DFT results

## NiAl(110) (clean surface), surface Ni atom (bonded to 6 Al and 4 Ni, and to C of the adsorbate; 0.1 Å below the adsorbate-free surface's top heavy atom; one of 2 alike) beside reacted GaMe3 (split into C2H6Ga (on Ni) and CH3 (on Al and Ni)), areal coverage of 1.08 per square nanometer
r2SCAN ΔSCF on r2SCAN+rVV10 geometries results
remark: its lab check passed, but had no case like this; other products may be lower
Ni 2p3/2 core-electron binding energy (CEBE) from E_F on a scale anchored to one measured line: 852.60 eV
Ni 2p3/2 relative binding energy (substrate line set to zero): -0.28 eV
ΔBE_initial(Ni 2p3/2) vs. substrate peak: -0.20 eV
core-hole screening contribution to the Ni 2p3/2 BE shift relative to the substrate signal: -0.08 eV